Computed values

| crystal | space group | method | formation energy [eV per atom] |
|---|---|---|---|
| ZrIr3Ge2Si2 | Pm | r2SCAN meta-GGA | -0.45 |
| orthorhombic Cd5Se2Te3 | Immm | DFT (PBEsol) | -0.33 |
| hexagonal Ni8CuAu3 | P-6m2 | optPBE-vdW | 0.20 |
| rhombohedral In2Al5N6As | R3m | DFT (PBEsol) | -0.75 |